Crystal, Case, Functional, Density of states within about 0.2 eV of the Fermi level [states/eV per atom]
Mg8La, "(110) film, about 14 Å thick ({100} on the underlying cubic axes), with Cd for the outermost Mg", WC, 0.515